Calculated properties

| Crystal | Space group | Theory | Result |
|---|---|---|---|
| CuInUSe₃ | No. 63 | r²SCAN+rVV10 shifted to the HSE06 gap | theoretical onset above band gap 0.47 eV; onset of direct absorption at 10 per μm 1.95 eV; direct absorption at 589 nm 2.1 per μm; efficiency of an ideal solar cell 0.5 μm thick by direct absorption 19.3 % |
| C₆N₄S₂Cl₂ | No. 14 | r²SCAN+rVV10 shifted to the HSE06 gap | theoretical onset above band gap 0.14 eV; onset of direct absorption at 10 per μm 1.85 eV; efficiency of an ideal solar cell 0.5 μm thick by direct absorption 13.9 % |
| RbYMnTe₃ | No. 63 | r²SCAN+rVV10 shifted to the HSE06 gap | theoretical onset above band gap 0.26 eV; onset of direct absorption at 10 per μm 2.66 eV; direct absorption at 589 nm 0.00 per μm; efficiency of an ideal solar cell 0.5 μm thick by direct absorption 11.9 % |
| Rb₂K₂BeAs₂ | No. 166 | r²SCAN+rVV10 shifted to the HSE06 gap | theoretical onset above band gap 0.89 eV; onset of direct absorption at 10 per μm 2.69 eV; direct absorption at 589 nm 0.45 per μm; efficiency of an ideal solar cell 0.5 μm thick by direct absorption 12.5 % |
| Sr3CaPu2N6 | C2/m | r²SCAN shifted to the HSE06 gap | theoretical onset above band gap 0.00 eV; onset of direct absorption at 10 per μm 1.93 eV; direct absorption at 589 nm 10 per μm; efficiency of an ideal solar cell 0.5 μm thick by direct absorption 31.0 % |
| CaGa2P2 | R-3m | r²SCAN shifted to the HSE06 gap | theoretical onset above band gap 1.05 eV; onset of direct absorption at 10 per μm 2.52 eV; direct absorption at 589 nm 3.0 per μm; efficiency of an ideal solar cell 0.5 μm thick by direct absorption 8.7 % |
| Sr₂PuS₄ | No. 55 | r²SCAN+rVV10 shifted to the HSE06 gap | theoretical onset above band gap 0.14 eV; onset of direct absorption at 10 per μm 2.06 eV; direct absorption at 589 nm 8.7 per μm; efficiency of an ideal solar cell 0.5 μm thick by direct absorption 24.7 % |
| CuPtCl₆ | No. 12 | r²SCAN+rVV10 shifted to the HSE06 gap | theoretical onset above band gap 0.05 eV; onset of direct absorption at 10 per μm 2.29 eV; direct absorption at 589 nm 0.25 per μm; efficiency of an ideal solar cell 0.5 μm thick by direct absorption 18.7 % |
| C16H12MnN2O4 | P-1 | r²SCAN+rVV10 shifted to the HSE06 gap | theoretical onset above band gap 0.04 eV; onset of direct absorption at 10 per μm 3.10 eV; direct absorption at 589 nm 0.00 per μm; efficiency of an ideal solar cell 0.5 μm thick by direct absorption 8.0 % |
| InGaZrBr6 | P-31c | r²SCAN+rVV10 shifted to the HSE06 gap | theoretical onset above band gap 0.09 eV; onset of direct absorption at 10 per μm 2.51 eV; direct absorption at 589 nm 0.00 per μm; efficiency of an ideal solar cell 0.5 μm thick by direct absorption 14.6 % |
| KBa3NpS6 | R-3c | r²SCAN+rVV10 shifted to the HSE06 gap | theoretical onset above band gap 0.02 eV; onset of direct absorption at 10 per μm 2.56 eV; direct absorption at 589 nm 0.70 per μm; efficiency of an ideal solar cell 0.5 μm thick by direct absorption 20.9 % |
| Fr₂NaGaP₂ | No. 72 | r²SCAN+rVV10 shifted to the HSE06 gap | theoretical onset above band gap 0.15 eV; onset of direct absorption at 10 per μm 2.42 eV; direct absorption at 589 nm 3.0 per μm; efficiency of an ideal solar cell 0.5 μm thick by direct absorption 23.1 % |
| Ca₃GeBr₂ | No. 71 | r²SCAN+rVV10 shifted to the HSE06 gap | theoretical onset above band gap 0.19 eV; onset of direct absorption at 10 per μm 1.68 eV; direct absorption at 589 nm 16 per μm; efficiency of an ideal solar cell 0.5 μm thick by direct absorption 16.6 % |
| Y₃Ti₃O₈Se₂ | No. 11 | r²SCAN+U shifted to the HSE06 gap | theoretical onset above band gap 0.52 eV; onset of direct absorption at 10 per μm 3.80 eV; direct absorption at 589 nm 0.39 per μm; efficiency of an ideal solar cell 0.5 μm thick by direct absorption 16.7 % |
| FrICl₂ | No. 166 | r²SCAN+rVV10 shifted to the HSE06 gap | theoretical onset above band gap 0.35 eV; onset of direct absorption at 10 per μm 5.09 eV; direct absorption at 589 nm 0.00 per μm; efficiency of an ideal solar cell 0.5 μm thick by direct absorption 0.7 % |
| AlS (aluminum monosulfide) | No. 58 | r²SCAN shifted to the HSE06 gap | theoretical onset above band gap 0.15 eV; onset of direct absorption at 10 per μm 3.50 eV; direct absorption at 589 nm 0.00 per μm; efficiency of an ideal solar cell 0.5 μm thick by direct absorption 7.1 % |
| MgZrNi₂Bi₂ | No. 122 | r²SCAN shifted to the HSE06 gap + spin-orbit coupling | theoretical onset above band gap 0.28 eV; onset of direct absorption at 10 per μm 0.90 eV; direct absorption at 589 nm 47 per μm; efficiency of an ideal solar cell 0.5 μm thick by direct absorption 5.2 % |
| SrPd2F6 | C2/m | r²SCAN+rVV10 shifted to the HSE06 gap | theoretical onset above band gap 0.39 eV; onset of direct absorption at 10 per μm 2.94 eV; direct absorption at 589 nm 0.00 per μm; efficiency of an ideal solar cell 0.5 μm thick by direct absorption 6.7 % |
| CsHgTe | Immm | r²SCAN+rVV10 shifted to the HSE06 gap | theoretical onset above band gap 0.01 eV; onset of direct absorption at 10 per μm 2.10 eV; direct absorption at 589 nm 10 per μm; efficiency of an ideal solar cell 0.5 μm thick by direct absorption 31.4 % |
| CsLiPuBr₆ | No. 163 | r²SCAN+rVV10 shifted to the HSE06 gap | theoretical onset above band gap 0.08 eV; onset of direct absorption at 10 per μm 2.99 eV; direct absorption at 589 nm 0.00 per μm; efficiency of an ideal solar cell 0.5 μm thick by direct absorption 14.0 % |
| Ra₂CeTaO₆ | No. 12 | r²SCAN+U shifted to the HSE06 gap | theoretical onset above band gap 2.04 eV; onset of direct absorption at 10 per μm 6.38 eV; direct absorption at 589 nm 0.00 per μm; efficiency of an ideal solar cell 0.5 μm thick by direct absorption 2.5 % |
| BaCuNpSe₃ | No. 11 | r²SCAN+rVV10 shifted to the HSE06 gap | theoretical onset above band gap 0.28 eV; onset of direct absorption at 10 per μm 2.36 eV; direct absorption at 589 nm 5.2 per μm; efficiency of an ideal solar cell 0.5 μm thick by direct absorption 23.3 % |
| RbTl₂USe₄ | No. 10 | r²SCAN+rVV10 shifted to the HSE06 gap | theoretical onset above band gap 0.12 eV; onset of direct absorption at 10 per μm 1.43 eV; direct absorption at 589 nm 10 per μm; efficiency of an ideal solar cell 0.5 μm thick by direct absorption 29.0 % |
| K₆NbTlAs₄ | No. 62 | r²SCAN+rVV10 shifted to the HSE06 gap | theoretical onset above band gap 0.07 eV; onset of direct absorption at 10 per μm 1.98 eV; direct absorption at 589 nm 18 per μm; efficiency of an ideal solar cell 0.5 μm thick by direct absorption 24.9 % |